formula  space group  method  remark  result
Tb2FeN3  Immm  r2SCAN  4f moments left out  largest atomic moment 2.23 μB; magnetisation 0.00 T; lead of parallel spins over the best other order -192 meV per magnetic atom
LaCoGe  P4/nmm  PBEsol  the magnetic order is undecided  largest atomic moment 0.46 μB; magnetisation 0.07 T; size of the spin polarisation at Fermi level 26 %; lead of parallel spins over the best other order 1 meV per magnetic atom
Sr2Mn2SbAsF2  P4mm  r2SCAN  -  largest atomic moment 3.98 μB; magnetisation 0.00 T; lead of parallel spins over the best other order -398 meV per magnetic atom
CoBeAl  I4mm  r2SCAN  the magnetic order is undecided  largest atomic moment 0.47 μB; magnetisation 0.13 T; size of the spin polarisation at Fermi level 47 %; lead of parallel spins over the best other order 1 meV per magnetic atom
GdCo4B4  P4_2/n  r2SCAN  -  largest atomic moment 6.99 μB; magnetisation 0.00 T; size of the spin polarisation at Fermi level 0.0 %; lead of parallel spins over the best other order -5 meV per magnetic atom
Mn2BiSb  P-6m2  r2SCAN  -  largest atomic moment 4.02 μB; magnetisation 0.98 T; size of the spin polarisation at Fermi level 9 %; lead of parallel spins over the best other order 94 meV per magnetic atom
YZrS  P4/nmm  r2SCAN  -  largest atomic moment 0.24 μB; magnetisation 0.08 T; size of the spin polarisation at Fermi level 51 %; lead of parallel spins over the best other order 7 meV per magnetic atom
Ga2CrS4  C2/m  r2SCAN+rVV10  -  largest atomic moment 3.27 μB; magnetisation 0.00 T; lead of parallel spins over the best other order -22.7 meV per magnetic atom
Li2CoF4  C2/m  PBE+U  -  largest atomic moment 2.62 μB; magnetisation 0.00 T; lead of parallel spins over the best other order -1 meV per magnetic atom
Lu3YB4  P-6m2  r2SCAN  the magnetic order is undecided  largest atomic moment 0.30 μB; magnetisation 0.06 T; size of the spin polarisation at Fermi level 7 %; lead of parallel spins over the best other order 2 meV per magnetic atom
LiCa3RuO6  R-3c  r2SCAN  -  largest atomic moment 1.54 μB; magnetisation 0.00 T; lead of parallel spins over the best other order -38 meV per magnetic atom
CuCrF6  P-1  HSE06  -  largest atomic moment 1.62 μB; magnetisation 0.34 T